DFT results

[DFT (PBE)] ordered Mg₀.₁₂₅Zn₀.₈₇₅O in Pm, monoclinic, -1% uniaxial strain parallel to [001]: conduction-band effective mass = 0.18 mₑ
[WC] WSeTe, 2D sheet (remark: doubtful): conduction-band effective mass = 0.53 mₑ